## the gas-phase dissociative ionization e⁻ + PMe3 → PMe2⁺ + CH3 + 2 e⁻
r2SCAN-D4//ωB97X-D3(BJ) results
remark: not checked against measurements
thermodynamic threshold energy at 0 K: 10.86 eV

## Rh(111) (clean surface), Mo atom (bonded to 6 F, and to Rh of the surface) of intact adsorbed MoF6, surface coverage 1.01 nm⁻²
r2SCAN on r2SCAN+rVV10 geometries results
Bader effective charge of molybdenum in the ground state: 2.57 e
q_Bader(Mo) with the core hole (hole charge included): 2.14 e
adsorbate's uptake of Bader electrons in response to core ionisation (overstates the charge transfer): 1.19

## one Al adatom on unsupported pentagonal single-layer PdSe2
HSE results
remark: such sites, shapes and spins missed their lab check
total spin magnetisation (q = -1): 0.0 Bohr magnetons
nearest-neighbor Al–Se distance in charge state -1: 2.27 Å
Bader (QTAIM) charge of the Al atom, q = -1: 2.07 e

## unmodified copper (100), ordered monolayer of the phosphonic acid C4H11O3P (R-PO(OH)2 → RPO3H* + ½ H2, R = butyl), coverage 3.94 molecules nm⁻², 1 per surface cell
optB88-vdW on rev-vdW-DF2 geometries results
remark: not checked against measurements
energy change per molecule on reaction of the gas with the uncoated surface (negative if energy is released): -2.16 eV

## Si(nPr)Cl3 adsorbed on bare θ-TaN(0001), ending in Ta, coverage 1.12 per nm², reacted: split into SiC3H7 (on Ta) and 3 × Cl (on Ta), 3 Si-Cl bonds opened
rev-vdW-DF2 results
remark: the same calculation in r2SCAN+rVV10 missed its lab check; the surface is metastable, as it has a lower form; other products may be lower
E_ads for reactive adsorption from the gas phase (negative if exothermic): -6.87 eV

## InP, Au substitutional on In, μ_tot(q = -1) = 1 μB, μ_tot(q = -2) = 0 μB
HISS results
remark: such values missed their lab check
PL FWHM (0 K, electron capture, initial charge -1): 0.13 eV
FWHM at 0 K of the luminescence from hole capture by a centre of charge -2: 0.13 eV

## HF + GeCl(OH)2(OGeH3) → GeH3(OH) + GeFCl(OH)2 (in water), 1 molar in pure water, molecules treated as undissociated, explicit solvent omitted
PBE0-D3(BJ)/SMD//B3LYP-D4 results
remark: checked against only a few measurements; the continuum hydrates HF too weakly
free energy of reaction ΔGr (T = 25 °C): -17.5 kJ/mol

## amorphous Ga-Zn oxide (Ga:Zn = 2:1), O atom (bonded to 2 Ga and 1 Zn at 1.84 to 2.01 Å), defect-free, quenched sample 2
HSE06 on r2SCAN geometries results
remark: such values missed their lab check; a learned potential made the glass
oxygen-17 quadrupolar coupling C_Q: 5.60 MHz